Simulation summary

PET-OMat-S (machine-learned potential) run on C15 Cr₂Nb (Fd3̄m), +1.6% uniaxial strain along [001], other dimensions held finished: E_strained − E_unstrained = 3.032 meV/atom, σ (uniaxial, tension positive) = 4.358 GPa
r²SCAN run on lutetium orthoniobate (LuNbO₄) (P4/nbm) finished: maximum zone-centre vibrational frequency of the computational cell = 786.3 cm^-1
HSE06+D3(BJ) run on AgHS (Aem2) (remark: doubtful: it relaxed to a cell whose proportions differ from the given one's by over 8%) finished: E_f = -0.2 eV/atom
PET-MAD-S 1.6+D3(BJ) (machine-learned potential) run on In₆N₅P (P31m) finished: lowest optical phonon frequency at Γ (imaginary shown as negative) = 77.67 cm^-1
r²SCAN run on AlPd₂Pt₂ (C2/m) finished: incompressibility = 214 GPa
HSE06 run on CGe₂Si₃ (I4̄m2) finished: lowest optical phonon frequency at Γ (imaginary shown as negative) = 97.24 cm^-1
HSE06 run on C₂MoV (R3m) finished: incompressibility = 363 GPa
MACE-MPA-0 (machine-learned potential) run on FeMgO₂ (P4/mmm) finished: C44 = 61.95 GPa, ν_VRH = 0.333, polycrystalline longitudinal sound velocity = 6.645 km s⁻¹, transverse acoustic velocity vT in polycrystalline form = 3.326 km s⁻¹, elastic Debye temperature θD = 505.4 K
SCAN+rVV10 run on AlGaO₄Po (I4̄m2) finished: E_f = -1.9 eV/atom
GGA-PBEsol run on InSe₄Ta (P2/c) finished: volume per atom = 24 Å³ per atom
BEEF-vdW run on La₂PtRu₃ (R3̄m) finished: E_f = -0.4 eV/atom
HSE06 run on K₂Li₂O₄Th (C2/m), -2.25% biaxial strain in the (001) plane, other dimensions held finished: calculated energy gap = 4.7 eV
vdW-DF3-opt1 run on Cr₄In (I4/m) finished: volume per atom = 13 Å³ per atom
GGA-PBEsol run on GeK₃Se₃ (C2/m), -3.6% biaxial strain in the (010) plane finished: volume per atom = 29 Å³ per atom
r²SCAN run on Au₂Pd₃Zr (Cmmm) finished: E_f = -0.6 eV/atom
OFR2 run on FeNNi₂Zn (P4/mmm) finished: electronic DOS in a window of about ±0.2 eV centered on the Fermi energy = 0.699 states/eV per atom, spin polarisation of the electronic states near the Fermi level = -4.67 %, maximum local spin moment = 2.015 μ_B